{"formula": "InAl7N8", "sg": "Cm", "case": "As on N's site, an ordered alloy, on the 2a site with 4 Al neighbours at a mean 1.94 Å", "xc": "r2SCAN meta-GGA", "remark": "this charge state isn't settled", "Bader charge on As for defect charge state q = +2 [e]": -1.27}